Computed values

| compound | case | theory | remark | computed gap of the cell at Γ (before the molecule comes) [eV] |
|---|---|---|---|---|
| vitreous HfSiO4 | reaction Si-O + HCl → Si-Cl + H-O of one molecule with one Si-O bond, at one 1.61 Å bond of the attacked SiO4 unit, selected for low transition-state energy, the leaving O bridging 1 Si and 1 Hf at an angle of 109° | r2SCAN+rVV10 | a learned potential made the glass | 4.79 |